Simulation summary

diffusion of the Ni vacancy along the Σ7 (321)[-111] symmetric tilt grain boundary in CsCl-type NiAl was studied in RPBE (remark: not checked against measurements), where its energy barrier to migration along [1̄11] equals 1.48 eV, its energy barrier to migration along [14̄5] equals 1.48 eV, its minimum migration barrier over directions, relative to the bulk value equals -0.90 eV and its migration barrier in the easiest direction minus the bulk's, plus the segregation energy equals -0.94 eV.